* Ba2PtSbN (No. 123): r2SCAN+rVV10 (ρλ)_max (worst transport axis) 589 ×10⁻¹⁶ Ω m²
* BaAuIn5 (No. 123): r²SCAN (ρλ)_max (worst transport axis) 18.9 ×10⁻¹⁶ Ω m²
* MnRh3Zn3 (No. 166): r²SCAN (ρλ)_max (worst transport axis) 18.5 ×10⁻¹⁶ Ω m², current spin polarisation P 23 %
* RhCu2Zn3 (No. 65): r²SCAN (ρλ)_max (worst transport axis) 13.6 ×10⁻¹⁶ Ω m²
* CeCrGe3 (P63/mmc): r²SCAN (ρλ)_max (worst transport axis) 94.9 ×10⁻¹⁶ Ω m²
* MgRh5Ga4 (No. 123): r²SCAN (ρλ)_max (worst transport axis) 30.8 ×10⁻¹⁶ Ω m²
* Ti2NiPtGa2 (No. 187): r²SCAN (ρλ)_max (worst transport axis) 20.4 ×10⁻¹⁶ Ω m²
* Y2Ga4Al3 (No. 64): r²SCAN (ρλ)_max (worst transport axis) 28.0 ×10⁻¹⁶ Ω m²
* Fe2Co5Ni (I4/mmm): r²SCAN (ρλ)_max (worst transport axis) 8.42 ×10⁻¹⁶ Ω m², current spin polarisation P 57 %
* Sr2PtGe3 (No. 69): r²SCAN (ρλ)_max (worst transport axis) 61.7 ×10⁻¹⁶ Ω m²
* SrNi6Si4 (No. 187): r²SCAN (ρλ)_max (worst transport axis) 24.1 ×10⁻¹⁶ Ω m²
* Sc3FeAg (No. 11): r²SCAN (ρλ)_max (worst transport axis) 45.4 ×10⁻¹⁶ Ω m², current spin polarisation P 26 %